First-principles data

compound; space group; case; functional; remark; ΔEf [eV per atom]
orthorhombic Mo3WSi4Ge4; #71; -; optPBE-vdW; doubtful: it includes the strain energy of another functional's geometry; -0.12
trigonal La2PbI2; #164; 2D form, layer number N = 1; rVV10; -; -1.28
tetragonal IrFe4Ru4; #139; -; HSE06; doubtful: it includes the strain energy of another functional's geometry; 0.16
monoclinic Cu3PtZn; #15; -; r²SCAN+SOC; doubtful: it includes the strain energy of another functional's geometry; -0.19
tetragonal ScNi2Zn; #123; -; LDA; doubtful: it includes the strain energy of another functional's geometry; -0.40
tetragonal Ti2FeIr; #123; -; PBEsol; -; -0.66
tetragonal Co3Ni2Si5; #123; -; r²SCAN; -; -0.27
monoclinic ScNaNb2O7; #5; -; HSE06; -; -2.96
tetragonal NbMo8; #139; -; SevenNet-l3i5 (machine-learned potential); -; -0.05
monoclinic ordered WSe1.5Te0.5; #6; -; r²SCAN+D3(BJ); -; -0.43
orthorhombic MgHf2O5; #63; -; r²SCAN; -; -3.67
monoclinic ordered Si0.5Ge1.5C3; #8; -; r²SCAN; -; 0.51
Ag4Cd2Si2SeSTe6; P1; -; PBEsol; -; -0.17
monoclinic Ti2Pt3Se10; #12; -; rVV10; -; -0.62
Tl5BiSe4; C2/m; -; LAK; doubtful: it includes the strain energy of another functional's geometry; -0.46
Ga6PSb5; C2; -; r²SCAN+D4; doubtful: it includes the strain energy of another functional's geometry; -0.24